{"formula": "La2MgIn", "sg": "Pmmm", "xc": "r²SCAN", "magnitude of the Mg quadrupole coupling constant [MHz]": 3.53, "highest pure quadrupole resonance frequency of magnesium [MHz]": 1.06, "principal EFG component V_zz at the In site [×10²¹ V/m²]": -10.4, "asymmetry parameter η of the In EFG tensor": 0.95, "magnitude of the In quadrupole coupling constant [MHz]": 194, "highest pure quadrupole resonance frequency of indium [MHz]": 29.9}
{"formula": "C12H10CuIN4", "sg": "P-1", "xc": "r²SCAN+rVV10", "magnitude of the I quadrupole coupling constant [MHz]": 268, "highest pure quadrupole resonance frequency of iodine [MHz]": 79.6}
{"formula": "AmTiSbO6", "sg": "P312", "xc": "r²SCAN", "magnitude of the Sb quadrupole coupling constant [MHz]": 29.4, "highest pure quadrupole resonance frequency of antimony [MHz]": 8.83, "principal EFG component V_zz at the O site [×10²¹ V/m²]": 6.27, "asymmetry parameter η of the O EFG tensor": 0.54, "magnitude of the O quadrupole coupling constant [MHz]": 3.88, "highest pure quadrupole resonance frequency of oxygen [MHz]": 1.11}
{"formula": "CaHfZn17", "sg": "R3m", "xc": "r²SCAN", "magnitude of the Hf quadrupole coupling constant [MHz]": 6.45, "highest pure quadrupole resonance frequency of hafnium [MHz]": 1.38}